## LaCu2Zn2 [I4/mmm, no. 139]
AM05 results
N(E) within ~0.2 eV of EF: 0.660 states/eV per atom

## Ca4Cu4SbAs3 [I4mm, no. 107], at 10 GPa
r²SCAN results
ΔV/V: -11.05 %

## Rb5K3S4 [Pm, no. 6]
PET-MAD-S 1.6 (machine-learned potential) results
lowest zone-center optical phonon frequency (negative if imaginary): 38.45 cm-1

## ZrInZn2 [P4/mmm, no. 123]
PET-OMAD-S (machine-learned potential) results
volume: 18 Å³ per atom